First-principles data

Crystal; System; Theory; Remark; C_Q (e²qQ/h) of ¹⁷O [MHz]; Quadrupolar asymmetry
amorphous InGaZnO4; "O atom (bonded to 1 In and 2 Ga; to 1 In, 2 Ga and 1 Zn without the defect; 2.75 Å from the defect) at an O vacancy holding two H (charge 0; as two H on metals; the missing O was bonded to 1 In, 1 Ga and 1 Zn; nearest metals Ga at 1.9 Å, Zn at 2.3 Å, In at 2.5 Å, Ga at 2.8 Å and Ga at 3.1 Å)"; r2SCAN; "such values missed their lab check; a learned potential made the glass; includes a lasting rearrangement of the glass"; 3.40; 0.69